Computed values

Compound & Case & Method & Remark & Arrhenius activation energy of the reaction from the adsorbed state (250 °C) [eV] & Log10 of the prefactor of the reaction from the adsorbed state in s⁻¹ (250 °C) & Log10 of the rate constant of the reaction from the adsorbed state in s⁻¹ (250 °C) & Log10 of the reverse rate constant in s⁻¹ (250 °C) & Log10 of the reaction probability per collision (250 °C) \\
\hline
α-cristobalite SiO2(101) with 4.9 single silanols per nm² & reaction OH* + aniline → NHPh* + H2O, 1.63 nm² cell, gas at 10 Pa & transition-state theory on r2SCAN+rVV10 & this method missed its lab check on sticking probabilities & 1.63 & 11.7 & -4.0 & 5.0 & -14.3 \\